Calculated properties

[PBE0-D3(BJ) on r2SCAN+rVV10 geometries] amorphous Zn2SiO4, reaction Zn-O + H2O → Zn-OH + H-O of one molecule with one Zn-O bond, at one 2.07 Å bond picked as typical, with the attacked Zn bonded to 5 O, and the leaving O to 1 Si and 3 Zn at angles of 96°, 117° and 121° to the bond (remark: barely checked against measurements; a learned potential made the glass; other bonds change too; probably about 0.2 eV too low, to judge by coupled cluster on molecules; the search is unsure in glasses with a metal; a higher saddle may lie on the way): transition state energy ETS (referenced to the free gas and pristine glass) = 1.27 eV, activation energy relative to the molecule's lowest-energy state next to the bond = 0.68 eV
[scalar-relativistic LDA] isolated neutral Ni–Se diatomic system, zero of energy at infinitely separated atoms, lowest electronic state obtained (remark: not checked against measurements): interatomic potential at 0.6 Å = 829.2 eV, interatomic potential at 0.7 Å = 478.4 eV, interatomic potential at 0.8 Å = 280.5 eV, interatomic potential at 0.9 Å = 161.4 eV, interatomic potential at 1 Å = 94.04 eV, interatomic potential at 1.1 Å = 55.48 eV
[PBEsol on r2SCAN+rVV10 geometries] (V + N)-doped rutile TiO₂ (8-f.u. cell, 2 Ti replaced with V, 2 O replaced with N), most stable configuration found, cell and ions fully relaxed, P1 symmetry, ideal rutile axes (a ≤ b) (remark: this method missed its lab check): electronic dielectric constant along a = 8.04, electronic dielectric constant ε∞ along b = 7.89, cc component of the high-frequency dielectric tensor ε∞ = 9.15
[DFT (r2SCAN)] alpha-trisilicon tetranitride, Pb on the Si site (PbSi), Wyckoff position 6c, coordinated by 4 N at an average distance of 1.74 Å: nearest-neighbor Pb-N distance (charge state 0) = 2.00 angstrom, distance of the Pb atom from the lattice site, charge 0 = 0.14 angstrom, nearest-neighbor Pb-N distance (charge state -2) = 2.25 angstrom, distance of the Pb atom from the lattice site, charge -2 = 1.98 angstrom
[RPBE//r2SCAN+rVV10] m-ZrO₂(1̄11) fluorinated to 18.0 F per nm², reaction Zr(acac)* + F* + Hacac(g) → Zr(acac)2* + HF(g) at a top Zr atom (originally bonded to already come out onto the surface, 6.4 Å from its site, and has 6 F), after surface restructuring, in a cell of 1.33 nm² (remark: not checked against measurements; crowded by its periodic images; includes a rearrangement of the surface; the surface has many rebuilt forms, and lower ones may exist; the surface is metastable, as it has a lower form): reaction energy of ligand uptake = 0.15 eV
[r2SCAN+rVV10 with PBEsol's Born charges and ε∞] TiO₂:Al (rutile, 2 Al_Ti + 1 V_O in 16 f.u.), lowest-energy configuration found, (001) film under +1% biaxial strain, space group Cm, ideal rutile axes with a ≤ b, single domain at 0 K and constant strain (remark: this method missed its lab check; the rutile cell can't hold a distortion that may lower it; functionals disagree on whether it's polar; seems to include a switch that may be irreversible; the cell is polar, so this may be a frozen ferroelectric's response; undoped rutile TiO2 comes out much too soft): large-signal εr (E ⊥ film plane, ±1 MV/cm) = 238, through-thickness polarization induced by a 1 MV/cm field (polarity with the weaker response) = 16.57 μC/cm², volumetric energy storage density (ESD) at 1 MV/cm across the film thickness in the stiffer bias polarity = 5.97 J/cm³
[rev-vdW-DF2//r2SCAN+rVV10] Si(100)-(2×1):H with one H per dimer atom, reaction Si-H* + Ru(C6H6)(chd) → Si-Ru(C6H6)(chd·H)* (Ru(C6H6)(chd) = (benzene)(1,3-cyclohexadiene)ruthenium), supercell area of 1.18 nm² (remark: r2SCAN+rVV10 missed its lab check on barriers; a lower path may exist): barrier height measured from the adsorbed state = 1.37 eV, ΔE‡ relative to the separated reactants = 0.82 eV
[r2SCAN with half a core hole] a-InGaO (In:Ga = 3:1), O atom (neighbours Ga at 1.87 Å (which has 5 O), Ga at 1.88 Å (5 O), In at 2.35 Å (6 O)), pristine, quenched model 1, 1 eV broadening, energies calibrated against the measured ZnO peak (remark: not checked against measurements; a learned potential made the glass): O K-edge XAS peak cross-section (1st of 4 peaks) = 1.06 Mb, maximum cross-section σ_max of O K-edge absorption peak 2 of 4 = 0.88 Mb, O K-edge absorption cross section at the 3rd of 4 peaks = 0.80 Mb, σ_abs at the 4th of 4 O K-edge maxima = 0.64 Mb
[HSE06 on r2SCAN geometries] amorphous Ga-Zn oxide (Ga:Zn = 1:1), O atom (neighbours Ga at 1.83 Å (which has 4 O), Ga at 1.91 Å (3 O), Zn at 1.95 Å (4 O); 2.62 Å from the defect) at interstitial H (charge -1; as H on metal; nearest metals Ga at 1.6 Å, Zn at 2.4 Å, Ga at 3.0 Å, Ga at 3.2 Å and Zn at 3.3 Å) (remark: such values missed their lab check; a learned potential made the glass; usually not the lowest form at this charge): nuclear quadrupole coupling constant C_Q of ¹⁷O = -4.64 MHz, η (EFG) = 0.86
[LAK + Boltzmann transport with a constant mean free path] Li₂RhIn (F4̄3m), r2SCAN-relaxed structure (remark: not checked against measurements): Δρ⊥/ρ0 (orbital, averaged over three axes, Bλ = 100 T·nm) = 0.64 %, Δρ⊥/ρ0 (orbital, averaged over three axes, Bλ = 1000 T·nm) = 22 %, relative resistivity change from orbital motion in a longitudinal magnetic field, averaged over three axes at Bℓ = 100 T nm = 0.21 %, relative resistivity change from orbital motion in a longitudinal magnetic field, averaged over three axes at Bℓ = 1000 T nm = 5.1 %
[PBE0-D3(BJ)//ωB97X-D3(BJ)] Cu(OH)₂ → Cu(OH) + OH (gas phase) (remark: not checked against measurements; the double hybrid and the other functionals disagree): bond dissociation energy at 0 K = 3.06 eV
[LAK on r2SCAN geometries] amorphous mixed oxide of indium, gallium and zinc in the atomic proportions 4:1:1, O atom (bonded to 2 In and 1 Ga at 1.85 to 2.14 Å), quenched sample no. 2, free of defects (remark: such values missed their lab check; a learned potential made the glass): nuclear quadrupole coupling constant C_Q of ¹⁷O = 4.43 MHz
[CCSD(T)//ωB97X-D3(BJ)] the gas-phase dissociation SbH2(tBu) → SbH(tBu) + H (remark: not checked against measurements): bond dissociation energy at 0 K = 2.80 eV
[r2SCAN+rVV10] hydroxylated beta-Ga₂O₃ (010) surface with 5.8 terminal and 5.8 bridging OH groups per square nanometre, reaction O-H* + GaMe3 → O-GaMe2* + CH4 (first ligand exchange), surface supercell of 1.37 nm² (remark: not checked against measurements): adsorption energy before reaction (negative if bound) = -1.11 eV, reaction energy after desorption of the gaseous product, relative to the separated reactants = -2.07 eV, energy of reaction from isolated reactants to adsorbed products, before any product desorbs = -2.28 eV, desorption energy of the volatile product = 0.21 eV
[ωB97M-V/SMD//B3LYP-D4 with 12 explicit outer waters plus a DLPNO-CCSD(T) correction found without them] complexation equilibrium [Zn(H₂O)₆]²⁺ + C₆H₅O⁻ ⇌ [Zn(C₆H₅O)(H₂O)₅]⁺ + H₂O in water, ligand, in any protonation state: phenolate (remark: the same calculation in ωB97M-V/SMD missed its lab check; the method's mean absolute error on like measurements is 2.3 log units): common logarithm of the equilibrium binding constant at 25 °C = 3.7
[a collision-limit estimate on r2SCAN-D4//PBE0-D3(BJ) with Lindemann falloff] gas-phase reaction CoI2 → CoI + I (remark: not checked against measurements; spin-orbit coupling is treated only roughly): log10(k_max / s⁻¹) at 300 °C in 100 Pa N₂, with k_max an upper bound on the rate constant = -15.7
[LAK on r2SCAN geometries] amorphous In-Ga-Zn oxide (In:Ga:Zn = 3:1:2), In atom (bonded to 6 O; 3.02 Å from the defect) at interstitial H (charge -1; as a hydroxyl; nearest metals Zn at 2.3 Å, Ga at 2.4 Å, Zn at 2.7 Å, In at 2.8 Å and Ga at 2.8 Å) (remark: such values missed their lab check, which had only other elements; a learned potential made the glass; it may ionize in a larger cell; metals trap two of the electrons, and in HSE06 such forms are almost never as stable as charge +1; includes a lasting rearrangement of the glass): quadrupole coupling constant C_Q of ¹¹⁵In = -264 MHz
[ωB97M-V//ωB97X-D3(BJ)] the gas-phase dissociation PtMe3(OH)⁻ (in loosely held pieces) → PtMe3 + OH⁻ (remark: not checked against measurements): reaction energy for dissociation at 0 K = 3.22 eV
[transition-state theory on optB88-vdW//r2SCAN+rVV10] bare Ru(0001), reaction Ru(EtCp)2 → C14H17Ru* + H* (by C-H scission; Ru(EtCp)2 = bis(ethylcyclopentadienyl)ruthenium) at a full inhibitor layer of pyridine (bound by pyridine → pyridine*; 2.5 per nm²), 1.57 nm² cell, gas at 10 Pa (remark: not checked against measurements; other bonds change too; the inhibitors move aside, over an unknown barrier; with estimated vibrations): Arrhenius activation energy for reaction from the adsorbed state (250 °C) = 1.05 eV, log10 of the rate constant from the adsorbed state in s⁻¹ at 250 °C = 2.7, log10 of the reverse rate constant in s⁻¹ at 250 °C = 7.1, log10 of the reaction probability per surface collision at 250 °C = -6.4
[scalar-relativistic ωB97M-V] isolated neutral Ne–Tl diatomic system, zero of energy at infinitely separated atoms, lowest electronic state obtained (remark: not checked against measurements; lacks spin-orbit coupling, which matters here): interatomic potential at 2.6 Å = 0.152 eV, interatomic potential at 2.8 Å = 0.056 eV, interatomic potential at 3 Å = 0.013 eV
[ωB97X-D3(BJ)] the gas-phase ligand exchange MoCl4 + Si2H6 → MoHCl3 + SiH3SiH2Cl: 298 K reaction entropy at 1 bar = 28.4 J/(mol K), zero-point energy difference (products minus reactants) = -0.1 kJ mol⁻¹
[HSE06-D3(BJ)//r2SCAN+rVV10] hydroxylated ZrO₂ (monoclinic) (1̄11), 4.5 bridging OH/nm^2, reaction O-H* + BCl3 → O-BCl2* + HCl (first ligand exchange), surface supercell of 1.33 nm² (remark: not checked against measurements): adsorption energy before reaction (negative if bound) = -2.54 eV, reaction energy ΔE, separated reactants → separated products, at the most favorable site found = -2.69 eV
[r2SCAN+rVV10] periodic stack of TiO₂ and SiO₂ (100) layers sharing one rutile lattice, 2 and 1 cation planes in turn, stress-free, space group Pnnm (remark: not checked against measurements): O character of the VBM = 0.99, fractional contribution of titanium to the conduction band edge = 0.88, fractional contribution of oxygen to the conduction band edge = 0.09
[optB88-vdW//rev-vdW-DF2] splitting of surface-bound CH₃O into surface-bound HCHO and one hydrogen adatom on the nickel/silicon-terminated (010) face of NiSi (b the shortest axis, c the longest) (remark: the same calculation in rev-vdW-DF2 missed its lab check): ETS − EIS, with the adsorbed reactant as initial state = 1.25 eV
[ωB97M-V//ωB97X-D3(BJ)] the gas-phase dissociative ionization e⁻ + MoO2(Me-amd) → MoO2⁺ + Me-amd + 2 e⁻, Me-amd: N,N'-dimethylacetamidinato (remark: not checked against measurements): thermochemical onset at 0 K = 13.72 eV
[rev-vdW-DF2//r2SCAN+rVV10] 4H-SiC(0001), with one OH on each top Si atom, reaction O-H* + Hf(NMe2)4 → O-Hf(NMe2)3* + HNMe2 (first ligand exchange), 0.98 nm² cell (remark: not checked against measurements; includes a rearrangement after desorption; on the hexagonally stacked one of this polytype's two terraces; other bonds change too): desorption energy of the volatile product = -0.55 eV
[rev-vdW-DF2] the reaction CH3N(CH3)CH2CN(CH2)CH3* → CH3N(CH2)CCH2* + N(CH3)2* on Si-terminated NiSi2(111) (remark: not checked against measurements): ΔE of reaction with adsorbates at infinite separation = -0.45 eV
[r2SCAN+rVV10] fluorine adatom on a clean nickel (100) surface, 1.04 adsorbates per nm² (remark: this method missed its lab check): adsorption energy (negative if bound) = -4.57 eV, adsorption energy with respect to 1/2 F₂(g) = -3.71 eV
[PBE0-D3(BJ)//ωB97X-D3(BJ)] gas-phase dissociative ionization e⁻ + Hf(OMe)2 → Hf(OMe)⁺ + OCH3 + 2 e⁻ (remark: not checked against measurements): thermochemical onset at 0 K = 11.09 eV
[r2SCAN+rVV10] tetragonal (P42/nmc) ZrO2 with Gd on 18.8% of the cation sites and compensating vacancies on 4.69% of the O sites, stress-free, one quasi-random Zr26Gd6O61 cell (remark: nearer to cubic than to tetragonal): effective coordination of Gd atoms = 7.8, mean bond length around Gd = 2.351 angstrom, effective coordination of Zr atoms = 6.7, mean bond length around Zr = 2.157 angstrom, effective coordination of O atoms = 3.5, mean bond length around O = 2.183 angstrom
[PBEsol ΔSCF on r2SCAN+rVV10 geometries] pristine tungsten (110) substrate, N atom (in C8H22MoN4; bonded to 2 C and Mo, and to W of the surface; N-C 1.44 to 1.46 Å, N-Mo 2.29 Å, N-surface W 2.14 Å; one of 2 alike) of reacted Mo(NMe2)4 (split into C8H22MoN4 (on W) and 2 × H (on W)), adsorbate coverage of 0.88 per nm² (remark: its lab check passed, but had no case like this; other products may be lower): N 1s binding energy (referenced to the Fermi level, calibrated to one measured line) = 398.23 eV
[ωB97M-V/C-PCM//B3LYP-D4] Si-N bond-breaking step for H-rich SiN_x:H or polysilazane (cluster model SiH₂(NH₂)-NHSiH₃) reacting with HF in water, associative attack at 1 molar etchant, with 3 more water molecules included explicitly (remark: this method missed its lab check): reactant-complex free energy at 25 °C, referenced to the free reactants = 15.9 kJ mol⁻¹, ΔG_TS1 relative to the sum of the isolated reactants (Si–F bond making, T = 25 °C) = 26.9 kJ mol⁻¹, relative free energy ΔG of the adduct IM1 at 25 °C (separated reactants taken as zero) = -39.5 kJ mol⁻¹, relative free energy ΔG of transition state 2 (Si–O bond making accompanied by 2 H transfers) at 25 °C with the separated reactants taken as zero = 23.6 kJ mol⁻¹, second-intermediate free energy referenced to the free reactants (adduct, 25 °C) = -43.1 kJ mol⁻¹, relative free energy of the product complex (PC) at 25 °C, with the sum of the isolated reactants set to zero = -71.2 kJ mol⁻¹